DFT results

[PBEsol on HSE06 geometries] α-Al2O3 [R-3c], C on O's site next to Ga on Al's site, charge -1, spin 1/2, about C1 symmetry, nucleus: O with 4 Al at 1.86 to 1.96 Å, 2.7 Å from the atom with the most spin, mean of 2 alike: isotropic ¹⁷O hyperfine coupling a = -28.3 MHz, axial ¹⁷O hyperfine coupling b (A∥ = a + 2b) = -6.58 MHz, quadrupole coupling eQVzz/h of ¹⁷O = 2.18 MHz, net spin on the atom (in its Voronoi cell) = 0.046 electrons
[DFT-HSE06] SiO2 on Si0.5Ge0.5(001) strained to Si, Si atom (bonded to 1 O at 1.68 Å, 1 Ge at 2.40 Å and 1 Si at 2.41 Å; 1.4 Å from the defect's centre; 0.6 Å into the Si0.5Ge0.5 from the interface) at an O vacancy (charge 0; 0.2 Å into the Si0.5Ge0.5 from the interface) in a stack (remark: one small model of the interface; the alloy is an ordered stand-in): intrinsic-atomic-orbital (IAO) charge of Si (ground state) = 0.57 e
[DFT-HSE06] MgO, (B_Mg + Sc_Mg) complex, charge +1, spin 1/2, about Cs symmetry, nucleus: Sc with 6 O at 2.04 to 2.19 Å, part of the defect, 3.45 Å from the atom with the most spin (remark: transition-metal guests' couplings missed their lab check): principal ⁴⁵Sc hyperfine value (smallest in size) = -0.28 MHz, principal ⁴⁵Sc hyperfine value (middle in size) = -1.59 MHz, principal ⁴⁵Sc hyperfine value (largest in size) = -1.72 MHz, core-polarization part of the isotropic ⁴⁵Sc hyperfine coupling = 0.43 MHz
[r2SCAN-D4/SMD//B3LYP-D4] Ti–O bond cleavage in Ti(OH)2F-OTi(OH)3 (a cluster model of TiO2) by F⁻ in aqueous solution, 3 additional explicit water molecules, 1 M etchant, pathway in which the metal first binds the incoming group (remark: this method missed its lab check; includes the metal's uptake of water; the metal may hold too few waters; forms with a further bridge, which can be much lower, were left out): Gibbs energy of the product complex relative to the separated reactants (25 °C) = -12.9 kJ/mol